Compound, Space group, System, Functional, Remark, Defect formation energy [eV]
Mn₇CdO₁₂, "Im3̄, #204", "neutral V_Mn center (4-fold site), 40-atom cell, chemical potentials of the pure elements", r²SCAN+rVV10, doubtful: it includes the strain energy of another functional's geometry, 5.09
BaMg₂InGa, "I4mm, #107", "neutral V_Mg center, 25-atom cell, chemical potentials of the pure elements", r2SCAN, -, 1.56
Sr₂CaCu₂, "P4/mbm, #127", "neutral Sr_Ca center, 30-atom cell, chemical potentials of the pure elements", PET-OMat-S (machine-learned potential), -, 0.15
ordered In₀.₂₅Al₀.₇₅As, "P4̄m2, #115", "neutral V_Al center (site 1 of 3), 32-atom cell, chemical potentials of the pure elements", LDA, doubtful: it includes the strain energy of another functional's geometry, 4.04
NaCd₂GaO₄, "I4̄2m, #121", "neutral V_O center, 40-atom cell, chemical potentials of the pure elements", SevenNet-l3i5 (machine-learned potential), -, 3.47
La₂PoH₄, "R3̄m, #166", "neutral V_H center (10-fold site), 49-atom cell, chemical potentials of the pure elements", r2SCAN, -, 1.16
ordered GaP₀.₁₂₅As₀.₈₇₅, "Cmm2, #35", "neutral As_Ga center (site 4 of 4), 32-atom cell, chemical potentials of the pure elements", HSE06, doubtful: it includes the strain energy of another functional's geometry, 2.64
In4Ga2P5As, Cm, "neutral P vacancy (site 5 of 5), 36-atom cell, from the pure elements", MACE-MPA-0+D3(BJ) (machine-learned potential), -, 2.20
Ti2AlN, R3m, "neutral Ti vacancy (site 1 of 2), 28-atom cell, from the pure elements", SevenNet-l3i5 (machine-learned potential), -, 2.89
Na₅GaGe₂, "P2₁/m, #11", "neutral V_Na center (13-fold site), 32-atom cell, chemical potentials of the pure elements", HSE06, doubtful: it includes the strain energy of another functional's geometry, 1.12
SrLaRu₂Ge₂, "P4mm, #99", "neutral Ru_La center, 24-atom cell, chemical potentials of the pure elements", PBEsol, -, 3.96
Ca₂Ir₄Ga₃Sn, "P4̄m2, #115", "neutral Sn_Ir center (site 2 of 3), 30-atom cell, chemical potentials of the pure elements", r2SCAN, -, 1.31
TiNbC, "R3m, #160", "neutral V_Ti center (site 2 of 2), 24-atom cell, chemical potentials of the pure elements", PBEsol, -, 4.72
TiWRh3Co3, P-4m2, "neutral W-on-Co antisite (next to 2 Co, 6 Rh, 2 Ti and 2 W), 32-atom cell, from the pure elements", PBEsol, -, 1.04
LaFeO3, Imma, "neutral Fe-on-La antisite, 40-atom cell, from the pure elements", PBEsol, doubtful, 7.85
Nb₁₄MoIn, "P4/mmm, #123", "neutral V_Nb center (site 1 of 5), 32-atom cell, chemical potentials of the pure elements", HSE06, doubtful: it includes the strain energy of another functional's geometry, 2.74